Computed values

## Rb7Bi4Hf3TaO18 (Pm)
r²SCAN results
modulus of rigidity: 30 GPa
tensile modulus: 74 GPa

## CuYSeS (P3m1)
DD-r²SCANH with spin-orbit coupling results
smallest vertical gap relative to the band gap E_g, both from DD-r2SCANH: 0.62 eV